First-principles data

Calculations on Sc in place of one Ru atom in the top plane of the Ru(10-10) surface with rev-vdW-DF2 yield a signed vertical distance of Sc above the clean slab's top atoms of 0.47 angstrom, a Sc displacement from the ideal lattice site of 0.47 angstrom, a nearest-neighbor Sc–Ru distance of 2.78 angstrom, a Bader effective charge of Sc of 1.36 e and a maximum host-atom displacement of 0.08 angstrom.
With rev-vdW-DF2, we obtain for a single Sc-for-Co substitution 0.9 Å under the mixed Co–Si termination of CoSi(100) (Sc relaxes off the site) a signed vertical distance of Sc above the clean slab's top atoms of -0.31 angstrom, a Sc displacement from the ideal lattice site of 0.83 angstrom, a nearest-neighbor Sc–Si distance of 2.60 angstrom, a nearest-neighbor Sc–Co distance of 2.66 angstrom, a Bader effective charge of Sc of 1.42 e and a maximum host-atom displacement of 1.20 angstrom.